crystal; system; functional; remark; C_Q (e²qQ/h) of ¹⁷O [MHz]; EFG asymmetry parameter η
InGaZnO4 in a low-density amorphous state at 5.24 g/cm³; "O atom (bonded to 2 Ga and 1 Zn; 3.73 Å from the defect) at interstitial H (charge -1; as a hydroxyl; nearest metals Ga at 2.5 Å, In at 2.8 Å, Zn at 3.1 Å, Ga at 3.2 Å and Zn at 5.4 Å)"; r²SCAN; "such values missed their lab check; a learned potential made the glass; it may ionize in a larger cell; metals trap two of the electrons, and in HSE06 such forms are almost never as stable as charge +1; includes a lasting rearrangement of the glass"; 5.36; 0.24